{"formula": "a-GaZnO (Ga:Zn = 1:5)", "case": "O atom (of those within 4 Å) whose 1s level changes most at an O vacancy holding one H (charge +1)", "xc": "HSE06 ΔSCF on r2SCAN geometries", "remark": "not checked against measurements; a learned potential made the glass; some sites include a lasting rearrangement of the glass", "1σ width of the O 1s core-level shift (CLS) distribution for 6 sites [eV]": 0.59}
{"formula": "ion-pair production in the gas phase (e + CH2I → CH2⁺ + I⁻ + e)", "xc": "ωB97M-V//ωB97X-D3(BJ)", "remark": "not checked against measurements", "thermochemical threshold Eth(0 K) [eV]": 10.09}